ZnHg₂Cu₃ (space group P-3m1, trigonal) was studied in HSE06 (remark: without LO-TO splitting), where its highest phonon wavenumber at q = 0 (without LO–TO splitting) equals 163 1/cm. Within SG4, Ag₂CdGeSeTe₃ (space group Cm, monoclinic) (-1% uniaxial strain parallel to [100]) is found to have an average volume per atom of 30 Å3/atom. In3Al4P4Bi3 (space group R3m) was studied in HSE06, where its calculated VBM–CBM gap equals 0.0 eV. Within PBEsol, orthorhombic LaInO₃ (-2.25% uniaxial strain parallel to [100]) (remark: without LO-TO splitting) is found to have a highest phonon wavenumber at q = 0 (without LO–TO splitting) of 604 1/cm. K₂ThSb₂ (space group P-3m1, trigonal) was studied in LDA, where its hole effective mass m_h* harmonically averaged over directions equals 0.450 m_0. Within PBEsol, CaCu (space group Cmcm, orthorhombic) (cell parameters taken from CaAu) (remark: without LO-TO splitting) is found to have a highest phonon wavenumber at q = 0 (without LO–TO splitting) of 182 1/cm. ZnO (space group P6₃mc, hexagonal) was studied in r2SCAN (remark: doubtful), where its static dielectric constant κ equals 9. Experiment gives ZnO (wurtzite, P63mc) a static permittivity of 8.5 (averaged). Within PBEsol, BaSr₅O₆ (space group P-62m, hexagonal) is found to have a m_e* of 0.69 m_0. BeMgCd₂Te₄ (space group P-42m, tetragonal) was studied in PBEsol, where its E_f equals -0.5 eV per atom. Within PBEsol, AgCuAl (space group I4mm, tetragonal) is found to have a ρ of 7.776 g cm⁻³, an average nearest-neighbor distance ⟨d_NN⟩ of 2.587 Å, a lattice constant a of 3.123 Å, a c lattice constant of 8.688 Å and an average distance from the Al site to its 14 nearest neighbors of 2.809 Å. Within LDA, Co₂GaGe₂ (space group P-3m1, trigonal) is found to have an electronic density of states near the Fermi level (within about 0.2 eV) of 0.316 states/eV per atom. VIrRh₂ (space group P4/mmm, tetragonal) was studied in PET-OMAD-S (machine-learned potential), where its average volume per atom equals 13 Å3/atom. Within r2SCAN, KTlHfF₆ (space group P312, trigonal) is found to have a ρ of 4.973 g cm⁻³, an average nearest-neighbor distance ⟨d_NN⟩ of 2.170 Å, a lattice constant a of 6.461 Å, a c lattice constant of 4.950 Å and an average distance from the K site to its 6 nearest neighbors of 2.736 Å. NaCa2SbO (space group P4/mmm) (on the lattice of NaCa2AsO) was studied in B3PW91, where its calculated VBM–CBM gap equals 1.6 eV. Within HISS, Tl₂Ga₂Se₃Te (space group R3m, rhombohedral) is found to have a calculated E_g (direct) of 0.724 eV. Zr₆NiIn₂ (space group P-62m, hexagonal) was studied in HSE06 (remark: without LO-TO splitting), where its highest phonon wavenumber at q = 0 (without LO–TO splitting) equals 213 1/cm. Within LDA, CdHg4Se2Te3 (space group R3m) is found to have an average volume per atom of 31 Å3/atom. Ba₂Pd₃ (space group Immm, orthorhombic) was studied in BEEF-vdW, where its average volume per atom equals 27 Å3/atom. Within HSE06, AlF₃ (space group Pm-3m, cubic) is found to have a calculated VBM–CBM gap of 10.1 eV. As measured, AlF3 (R-3c) has a band gap of 11.0 eV (approximate value). Within LDA, MgYCu2 (space group Fm-3m) is found to have a bulk modulus B_0 of 85 GPa. Within vdW-DF3-opt1, Rb₂Ca₂PAs (space group P4mm, tetragonal) is found to have an average volume per atom of 33 Å3/atom. WRuCu₂ (space group I-4m2, tetragonal) was studied in PBEsol, where its bulk modulus B_0 equals 260 GPa. AlSb (+2% uniaxial strain parallel to [110]) was studied in rSCAN, where its calculated VBM–CBM gap equals 1.3 eV. As measured, unstrained AlSb (zincblende, F-43m) has a band gap of 1.58 eV (300 K). Within r2SCAN, CoNiHg₂ (space group P4/mmm, tetragonal) is found to have a net magnetization of 0.4 μB/atom. Cd₂InBiO₆ (space group R3, rhombohedral) was studied in vdW-DF-cx, where its E_f equals -1.2 eV per atom. BaIBr (space group F-43m, cubic) was studied in HSE06+D3, where its highest Γ-point phonon frequency of the simulation cell equals 101.6 1/cm and its ΔH_mix relative to BaI₂ (Fm-3m) and BaBr₂ (Fm-3m) equals 27.52 meV per atom. cubic perovskite LaAlO₃ was studied in r2SCAN, where its E_f equals -3.6 eV per atom. Measurements on La2Al2O6 (R-3c) find a formation enthalpy of -3588 kJ/mol (298 K). Within r2SCAN, EuAgSF (space group P4/nmm) is found to have a v_t (polycrystal) of 2.086 km/s and a Θ_D (elastic) of 263.1 K. BaSrAlGe (space group Amm2, orthorhombic) was studied in r2SCAN, where its E_f equals -0.5 eV per atom. Zn₂CuAs (space group Fm-3m, cubic) was studied in r²SCAN-L, where its E_f equals 0.3 eV per atom. CaPt₃Al₂ (space group P6/mmm, hexagonal) was studied in PBEsol, where its C33 equals 295.7 GPa, its C44 equals 70.59 GPa, its highest Γ-point phonon frequency of the simulation cell equals 399.7 1/cm, its ν_H equals 0.268, its longitudinal acoustic velocity (polycrystalline average) equals 4.864 km/s and its v_t (polycrystal) equals 2.737 km/s. Within PBEsol, half-Heusler TiPtGe (space group F-43m) (at 10 GPa) is found to have an average volume per atom of 16 Å3/atom.